First-principles data

H-covered Si(001)-2×1, band of the bend of SiH bonded to three Si (4 modes per cell) at the reacting site after the step H* + H* → H2(g) (with one atom from each of two neighbouring top atoms that aren't dimerised (SiH-H and SiH-H); each site atom also has an outer H), 2.4 nm² cell by rev-vdW-DF2 (remark: the product may have lower forms) => intensity-weighted mean harmonic frequency 599 cm⁻¹